DFT results

HSE06 predicts that NaOsOCl4 in C2/m has a calculated band gap of 1.47 eV.
HSE06 predicts that CoPt4Cu in P4/mmm has a calculated band gap of 0.00 eV.